Calculated properties

- H-transfer step from adsorbed CHCHCHC to the Ni(111) surface, CHCHCHC* → CCHCHC* + H*: RPBE//rev-vdW-DF2 (remark: not checked against measurements) reaction energy (each species adsorbed separately) -0.03 eV
- H-terminated Si0.5Ge0.5(100)-(2×1) (one H per dimer atom), reaction Ge-H* + Ge2H6 → Ge-GeH3* + GeH4, simulation cell cross-section 1.22 nm²: rev-vdW-DF2//r2SCAN+rVV10 (remark: not checked against measurements; one random arrangement of the alloy) reaction energy (from the separated reactants to the adsorbed products) -0.46 eV, reaction energy (from the separated reactants to the separated products) -0.30 eV, desorption energy of the gaseous product 0.16 eV
- F-transfer step from adsorbed CF3C(O)O to the Ru(0001) surface, CF3C(O)O* → CF2C(O)O* + F*: rev-vdW-DF2 (remark: not checked against measurements) reaction energy (each species adsorbed separately) -0.35 eV
- vitreous HfSiO4, reaction Si-O + H2O → Si-OH + H-O of one molecule with one Si-O bond, minimum over the sampled bonds of this type: PBE0-D3(BJ) on r2SCAN+rVV10 geometries (remark: the same calculation in r2SCAN+rVV10 missed its lab check on reaction energies; a learned potential made the glass; the search is unsure in glasses with a metal) reaction energy (from the free gas and the empty glass, negative if favourable) -0.96 eV
- reaction Hf(N(CH3)2)N* → Hf(N(CH3)2)* + N* on Hf/N-terminated HfN(100): RPBE//rev-vdW-DF2 (remark: this method puts whole depositions too far uphill; the program warned about an electronic state) reaction energy (each species adsorbed separately) 2.74 eV
- CHCHO* → HCO* + CH* on Cu(111): optB88-vdW//rev-vdW-DF2 (remark: not checked against measurements) reaction energy (each species adsorbed separately) 1.79 eV
- SiHCl2* → SiHCl* + Cl* on the Si-terminated TaSi2(10-12) surface: RPBE//rev-vdW-DF2 (remark: not checked against measurements) reaction energy (each species adsorbed separately) -0.41 eV
- amorphous SiO2 with 4.1 OH per 100 Å² of surface, reaction O-H* + ZrCp(NMe2)3 → O-Zr(NMe2)3* + CpH (ZrCp(NMe2)3 = (cyclopentadienyl)tris(dimethylamido)zirconium), simulation cell cross-section 1.45 nm²: HSE06-D3(BJ)//r2SCAN+rVV10 (remark: not checked against measurements; includes a surface proton's move; one patch of a glass that a learned potential made; the slab has a lower form) reaction energy (from the separated reactants to the adsorbed products) -1.12 eV, reaction energy (from the separated reactants to the separated products) -0.74 eV, desorption energy of the gaseous product 0.38 eV